| crystal | space group | system | method | remark | result |
|---|---|---|---|---|---|
| intermetallic MgHfSn2(10-10) | R-3m, No. 166 | 4.8 Å film | r²SCAN | doubtful | density of states within about 0.2 eV of the Fermi level 0.495 states/eV per atom |
| Pt9Zn2Sn | P4/mmm | Pd substituting for Pt (site 2 of 4), 1 in 18 | r²SCAN | - | density of states within about 0.4 eV of the Fermi level 0.688 states/eV per atom |
| intermetallic TiHg | - | (101)-oriented film, about 14 Å thick, with Pd for the outermost Hg | HSE12 | - | density of states within about 0.2 eV of the Fermi level 0.319 states/eV per atom; spin polarisation near the Fermi level 3.62 %; largest spin moment on one atom 1.627 μB |
| MgAg2SiTe4 | I-42m, No. 121 | substitutional Au on the Ag site, 1 in 8 | RS-DDH | - | calculated widest gap near the Fermi level 1.199 eV; calculated gap between filled and empty levels 1.199 eV |
| intermetallic Ca2Zn7In | C222, No. 21 | substitutional Cu on the Zn site (site 3 of 5), 1 in 21 | r²SCAN | - | substitution energy 0.33 eV |
| InBiSe2 | R3m | (11-20) surface, 8.4 Å film | HSEsol | - | calculated smallest direct gap 1.839 eV |
| intermetallic Ru5Rh2Al7 | P2/m, No. 10 | substitutional Sn on the Al site (site 3 of 4), 1 in 14 | r²SCAN | - | substitution energy 1.38 eV |
| Mg5Zr3Ta | Imm2 | - | r2SCAN+rVV10 | doubtful: it includes the strain energy of another functional's geometry | energy of mixing from Mg5Zr4 and Mg5Ta4 in the I4/mmm structure 17.93 meV/atom |
| Tl2Cu2HfS4 | C2/m | - | PET-MAD-S 1.6 (machine-learned potential) | - | lowest optical phonon at the zone centre (negative if imaginary) 27.21 cm⁻¹ |
| HfTi2Cu3Ga3 | Amm2 | - | PET-OMat-S (machine-learned potential) | - | shear modulus (Hill average) 61.77 GPa; Young's modulus (Hill average) 158.8 GPa; highest zone-centre vibration of the computed cell 255.8 cm⁻¹; energy of mixing from HfCuGa and TiCuGa in the P-62m structure 3.744 meV/atom; Poisson's ratio (Hill average) 0.285; longitudinal speed of sound in a polycrystal 5.021 km/s |
| strontium gallium silicide (SrGa2Si2) | P-3m1, No. 164 | - | GGA-PBEsol | - | volume 22.2 Å³/atom |
| MgY2MnB | P4/mmm | - | r²SCAN | - | spin polarisation near the Fermi level -22.03 %; shear modulus (Hill average) 50.54 GPa; Young's modulus (Hill average) 120.2 GPa; elastic constant C11 162.8 GPa; elastic constant C12 8.46 GPa; elastic constant C13 20.98 GPa |
| SnS2 | - | Sb substituting for S in a sheet, 1 in 24 | r²SCAN | - | substitution energy 2.49 eV |
| intermetallic AuCu5Sn6(11-20) | P-31m, No. 162 | 10.8 Å film | HISS | - | calculated band gap 0.00 eV |
| MgTiZn2 | - | (110) film, about 9 Å thick | r²SCAN | - | density of states within about 0.2 eV of the Fermi level 0.696 states/eV per atom |
| K2V2HF3Cl4 | Fmmm, No. 69 | - | GGA-PBEsol | - | density 2.737 g/cm³; mean distance to the nearest neighbour 2.238 Å; lattice constant a 7.519 Å; lattice constant b 7.631 Å; lattice constant c 16.07 Å; mean distance from F to its 2 nearest neighbours 1.920 Å |
| strontium indium tin oxide (SrIn2SnO6) | R-3, No. 148 | (11-20)-oriented surface, 11.1 Å film | r2SCAN+rVV10 | - | calculated smallest direct gap 2.342 eV |
| Co3AuSn2 | P-3m1 | (10-10) surface, 3.7 Å film | GGA-PBEsol | doubtful | density of states within about 0.2 eV of the Fermi level 1.549 states/eV per atom |
| intermetallic Ti4NiAl7(001) | Immm, No. 71 | 18.0 Å film | HSEsol | - | calculated band gap 0.00 eV |
| intermetallic TaNb2Mo9 | Immm, No. 71 | - | optB88-vdW | doubtful: it includes the strain energy of another functional's geometry | energy of mixing from NbMo3 and TaMo3 in the Fm-3m structure -0.211 meV/atom |
| ZrGaAl2 | P4/mmm | Sc substituting for Zr, 1 in 8 | HSE | doubtful: it includes the strain energy of another functional's geometry | substitution energy -0.08 eV |
| lanthanum cobalt germanide (La3Co2Ge4) | C2/m, No. 12 | (010)-oriented surface, 8.3 Å film | BEEF-vdW | doubtful: it includes the strain energy of another functional's geometry | surface energy 1.22 J/m2 |
| strontium ruthenium thallium oxide (Sr2RuTlO6) | C2/m, No. 12 | substitutional La on the Sr site, 1 in 6 | GGA-PBEsol | not the ground state | density of states within about 0.4 eV of the Fermi level 0.229 states/eV per atom; spin polarisation near the Fermi level -69.41 %; net spin moment of the cell 8 μB; largest spin moment on one atom 1.486 μB |
| gadolinium scandium germanide (GdScGe) | I4/mmm, No. 139 | (001)-oriented surface, 15.5 Å film | HSE | - | net moment 2.61 μB/atom |